According to r2SCAN+rVV10, CaZnI (P-3m1) has a density of 4.19 g/cm³, an energy above competing phases of 118 meV/atom, a cohesive energy of 2.74 eV/atom and a states at Fermi level of 0.41 per eV per atom.
At the r²SCAN level, tetragonal Cs2PdI2Cl4 (I4/mmm) shows an energy of formation of -1.31 eV per atom.
According to r2SCAN+rVV10, trigonal TlInPo (P-3m1) has a volume of 33.8 Å³ per atom.
At the r²SCAN level, cubic KTl2ScCl6 (Fm-3m) shows a density-of-states mass of the holes of 11.407 mₑ, a holes' distance to the next band at their edge of 0.29 eV, a ratio of the heavier carrier's mean mass to the lighter one's of 2.22 and a mean mass of the heavier carrier of 2.75 mₑ.
According to r2SCAN+rVV10, tetragonal Mg2Pt (I4/mcm) has a volume of 18.5 Å³ per atom.
According to r²SCAN, orthorhombic Mo(PO4)N (Cmc21) has a density of 3.39 g/cm³, an energy above competing phases of 52 meV/atom and a cohesive energy of 5.43 eV/atom.
At the GGA-PBEsol level, cubic BaCaRh2H6 (Fm-3m) shows a density of 6.12 g/cm³ and a states at Fermi level of 0.19 per eV per atom.
According to r²SCAN, tetragonal cesium tetraiodomercurate (I4/mmm) has an energy of formation of -1.16 eV per atom.